Simulation summary

PBEsol run on Fe6Ga [R-3m], (0001) surface, 17.1 Å film finished: surface energy per unit area = 3.2 J m-2
PBEsol run on ZrNbNiP(010) surface [P21/m], 5.3 Å slab finished: surface energy per unit area = 2.5 J m-2
MACE-MPA-0 (machine-learned potential) run on Rh3GeBi2(100) surface [Cmc21], 11.6 Å slab finished: surface energy per unit area = 0.5 J m-2
PET-MAD-S 1.6 (machine-learned potential) run on Ba2InO4(001) surface [I4/mmm], 19.8 Å slab finished: surface energy per unit area = 0.6 J m-2
SevenNet-0 (machine-learned potential) run on Ti4Mo(100) surface [P21/m], 8.9 Å slab (remark: doubtful) finished: surface energy per unit area = 2.0 J m-2
PET-OMat-S (machine-learned potential) run on Mg2LaZn2(100) surface [I4/mmm], 4.3 Å slab finished: surface energy per unit area = 0.8 J m-2
BEEF-vdW run on Ta6Nb(100) surface [C2/m], 15.4 Å slab (remark: doubtful: it includes the strain energy of another functional's geometry) finished: surface energy per unit area = 2.7 J m-2
r²SCAN+rVV10 run on BaIrNiAs2(100) surface [I-4m2], 6.0 Å slab finished: surface energy per unit area = 1.0 J m-2